| Formula | Space group | Case | Theory | Calculated band gap [eV] | experiment |
|---|---|---|---|---|---|
| S | P3221 | - | PBEsol0 | 4.0 | S (orthorhombic, Fddd): band gap = 2.6 eV |
| InAlTe3 | #155 | - | TPSS | 0.0 | - |
| K2Li2TeSe | #26 | - | DFT (PBEsol) | 2.6 | - |
| Ba6SnS8 | #225 | - | DFT (LDA) | 0.8 | - |
| WPt | #2 | - | DFT (r2SCAN) | 0.0 | - |
| GaIn4P2As3 | #44 | (001) in-plane biaxial strain of +3%, no out-of-plane cell relaxation | HISS | 0.9 | - |
| MgZn5S4Se2 | #156 | - | hybrid DFT (HSE06) | 2.8 | - |
| TiSi4C5 | I-4 | - | HSEsol | 2.7 | - |